First-principles data

SCAN run on Al3NbNi2 (space group P4/mmm), neutral Nb monovacancy, 24-site supercell finished: electronic DOS in a window of about ±0.4 eV centered on the Fermi energy = 0.447 states/eV per atom
PBEsol run on Co3Fe4Pd (space group I4/mmm), (100) face, 7.7 Å thick finished: γ_surf = 2.52 J m⁻²
r2SCAN run on In2NTi6 (space group P-3m1) finished: length of lattice vector a = 5.932 Å, length of lattice vector c = 4.792 Å, crystal density = 6.035 g/cc, average distance from each atom to its closest neighbor = 2.274 Å, shortest interatomic distance d_min = 2.080 Å
AM05 run on CaScCuSe3 (space group Cmcm) finished: theoretical widest gap in the density of states around EF = 0.632 eV, theoretical ε(lowest unoccupied) − ε(highest occupied) = 0.632 eV
PBEsol run on Rh2RuZr3 (space group P-3m1), (10-10) face, 15.9 Å thick finished: work function φ = 3.75 eV
HSE06 run on CuLaS2 (space group Pnma), (100) face, 21.5 Å thick finished: electron affinity = 3.08 eV
r²SCAN+SOC run on HfIr6Si4 (space group P-6m2), neutral Hf antisite on the Ir site (12-fold site), 33-site supercell finished: electronic DOS in a window of about ±0.4 eV centered on the Fermi energy = 0.390 states/eV per atom
PBEsol run on In6MgSn2 (space group P-3m1), (10-11) face, 8.2 Å thick finished: work function φ = 3.98 eV
WC run on AgCuLa2 (space group P4/mmm), (110) face, 13.1 Å thick finished: electronic DOS in a window of about ±0.2 eV centered on the Fermi energy = 1.128 states/eV per atom
r2SCAN run on Ca2CoCuN2 (space group Pmmm), neutral Cu antisite on the Ca site, 24-site supercell finished: mean outward NN displacement Δr around the defect = 0.032 Å, largest host-atom relaxation distance = 0.095 Å
SCAN run on GeTe2 (space group I-42d), (110) surface, 10.3 Å film (remark: doubtful: it includes the strain energy of another functional's geometry) finished: γ_surf = 0.38 J m⁻²
r2SCAN run on CSi10Sn (space group Pm), Ga at the Si position (site 10 of 10), 1/40 substitution finished: ΔE_sub = 0.50 eV
PET-MAD-S 1.6 (machine-learned potential) run on Cu2HgS2SiTe2 (space group C2), Ag at the Cu position, 1/8 substitution finished: ΔE_sub = 0.18 eV
LDA run on B2FeMn2 (space group P4/mbm) finished: electronic DOS in a window of about ±0.2 eV centered on the Fermi energy = 0.975 states/eV per atom, spin polarization ratio near the Fermi energy = 7.54 %, largest local spin magnetic moment μ_spin = 1.343 μB
r2SCAN run on AgBa2CIr (space group P4/mmm), neutral Ba monovacancy, 30-atom cell, chemical potentials of the pure elements finished: formation energy = 2.51 eV
PBEsol run on FeNi7 (space group P4/mmm), neutral Ni vacancy (site 2 of 3), 32-atom cell finished: electronic DOS in a window of about ±0.4 eV centered on the Fermi energy = 1.240 states/eV per atom, spin polarization ratio near the Fermi energy = -56.87 %, net spin magnetic moment per cell = 27.69 μB, largest local spin magnetic moment μ_spin = 2.852 μB
PET-OMAD-S (machine-learned potential) run on AuBaGeIn2 (space group I4mm) finished: modulus of rigidity (Hill average) = 26.89 GPa, E_Hill = 69.18 GPa, stiffness matrix element C11 = 81.29 GPa, stiffness matrix element C12 = 33.40 GPa, stiffness matrix element C13 = 42.19 GPa, stiffness matrix element C33 = 89.84 GPa
PBEsol run on NiSi2P3 (space group Imm2), (100) surface, 3.5 Å film finished: γ_surf = 0.85 J m⁻²
PBEsol run on Ba3Mn2CoO9 (space group R3m), neutral O vacancy (site 2 of 3), 30-atom cell, from the pure elements finished: formation energy = 2.55 eV
PBEsol run on BaO6OsTe (space group P312), neutral Li interstitial, 27-atom cell, chemical potentials of the pure elements finished: formation energy = -1.92 eV
HSEsol run on CaF6Mn (space group C2/m), (100) face, 7.8 Å thick finished: theoretical E_gap = 5.16 eV
PET-OMat-S (machine-learned potential) run on GaLa2NiSi2 (space group Imm2) finished: ΔHf = -0.75 eV/atom
HLE17 run on NbPt2S2SeTe3 (space group Cm) finished: electronic DOS in a window of about ±0.4 eV centered on the Fermi energy = 0.587 states/eV per atom
r²SCAN+rVV10 run on Br6CsMnY (space group P312), (11-20) face, 7.0 Å thick finished: electron affinity = 3.53 eV